Computed values

| Crystal | Space group | Method | Formation energy from the elements [eV per atom] |
|---|---|---|---|
| AlV6Zn | #38 | DFT (r2SCAN) | -0.14 |